## cubic Mg4Bi3 in I-43d, neutral Mg-on-Bi antisite, supercell size: 28 atoms, chemical potential limit: Bi-rich
LDA results
remark: doubtful: it includes the strain energy of another functional's geometry
formation energy: 1.01 eV

## (010) monoclinic Rb2Se5 surface in C2/m, t_film = 21.2 Å
HSE06 results
electron affinity: 3.09 eV

## (001) monoclinic Y6AuAg5 surface in P2/m, t_film = 22.8 Å
BEEF-vdW results
work function: 3.52 eV

## (001) tetragonal MgIn4Ga4 surface in I4/mmm, t_film = 9.4 Å
r2SCAN results
work function: 4.01 eV

## rhombohedral CdAl2SnO6 in R3, Na incorporated on the Cd sublattice, 1/7 substitution
HSE06 results
remark: doubtful
net spin moment of the cell: 1 μB

## K2HgGeI6 in R3, Au substituting for Hg, 1 in 4
PBEsol results
substitution energy: 1.10 eV

## trigonal V2CS2 in P-3m1, nanosheet, 2-layer slab
LDA results
computed band gap: 0.00 eV

## (110) tetragonal Mg2La3Ag surface in P4/mmm, t_film = 11.0 Å
HSEsol results
work function: 3.07 eV